Computed values

| Crystal | Symmetry | Functional | Remark | Energy of mixing from Cs2LiAgBr4 and Cs2LiAgCl4 in the P4mm structure [meV/atom] |
|---|---|---|---|---|
| Cs2LiAgBrCl3 | #25 | N12 | doubtful: it includes the strain energy of another functional's geometry | 3.637 |